compound & symmetry & system & method & remark & calculated minimum direct energy gap [eV] \\
\hline
HgCaSrAs$_{2}$(010) surface & #36 & 17.0 Å thin film & SG4 & - & 0.258 \\
GaIn$_{3}$ScN$_{5}$(100) surface & #44 & 6.9 Å thin film & HISS & doubtful: the cells may differ in a second way, such as a distortion that only some of them made, so their differences needn't come from the stated change & 2.094 \\
PbSr$_{4}$S$_{5}$(110) surface & #87 & 20.0 Å thin film & HSE06 & - & 3.105 \\
SnPb$_{2}$MgSe$_{4}$(010) surface & #12 & 8.3 Å thin film & HSE12 & - & 2.016 \\
Bi$_{2}$ScS$_{4}$Cl(010) surface & #12 & 5.9 Å thin film & HISS & - & 2.082 \\
SnPb$_{4}$Se$_{5}$ & #12 & - & HSE06 & - & 0.517 \\
NbSe$_{2}$Br$_{2}$ & #12 & - & r2SCAN+D3(BJ)-ATM & - & 1.159 \\
HgCd$_{2}$MgTe$_{4}$(11$\bar{2}$0) surface & #156 & 11.5 Å thin film & PBEsol & - & 1.296 \\
AlGa$_{4}$P$_{3}$As$_{2}$ & #160 & - & optB88-vdW & - & 1.110 \\
InKSbH(11$\bar{2}$0) surface & #160 & 11.3 Å thin film & r2SCAN & - & 1.569 \\
RhMgRbCl$_{6}$ & #149 & - & HISS & - & 4.518 \\
KNOF$_{2}$(100) surface & #62 & 3.4 Å thin film & HSE06 & - & 5.520 \\
BiCdCsBr$_{6}$ & #149 & - & HSE06 & - & 4.448 \\
ZrSeTe & #8 & freestanding sheet, 1 layer thick & HSEsol & - & 0.267 \\
Al$_{3}$GaInSb$_{5}$(11$\bar{2}$0) surface & #160 & 4.4 Å thin film & HSE06 & - & 2.030 \\
Cs$_{2}$NH$_{5}$(010) surface & #8 & 6.6 Å thin film & HSE06 & - & 3.324 \\
ZnHg$_{2}$MgS$_{4}$(11$\bar{2}$0) surface & #160 & 4.0 Å thin film & r2SCAN & - & 2.649 \\
MgRb$_{2}$Cl$_{2}$Br$_{2}$(100) surface & #139 & 5.0 Å thin film & r2SCAN & - & 5.013 \\
LiAuC2 & P-6m2 & (11-20) surface, 13.1 Å film & HISS+SOC & - & 2.202 \\
MoNaO$_{3}$F & #11 & - & LDA & - & 3.241 \\
CaCuSb & P63/mmc & - & HSE06 & doubtful & 1.236 \\
GaIn$_{3}$PAs$_{3}$(010) surface & #8 & 8.4 Å thin film & HSEsol & - & 1.654 \\
AgBa$_{4}$Ge(001) surface & #15 & 6.2 Å thin film & MGGAC & doubtful: the gap is so narrow that the bands may be crossed or inverted & 0.039 \\
Hg2Zn3Te5 & Cm & (010) surface, 4.4 Å film & HSEsol & - & 2.553 \\